Simulation summary

HfTiN$_2$ (space group R$\bar{3}$m)
functional: PBEsol with spin–orbit coupling
ħω_p,a: 7.5 eV
ħω_p,c: 6.8 eV

K$_2$Cd(N$_3$)$_4$ (space group C2/m), electrons in the conduction band
functional: HSE06 with spin–orbit coupling
thermoelectric power (TEP) at 300 K with doping of 1e+18 per cubic centimetre: -701 μV/K
thermoelectric power (TEP) at 300 K with doping of 1e+19 per cubic centimetre: -503 μV/K
thermoelectric power (TEP) at 300 K with doping of 1e+20 per cubic centimetre: -304 μV/K
thermoelectric power (TEP) at 300 K with doping of 1e+21 per cubic centimetre: -105 μV/K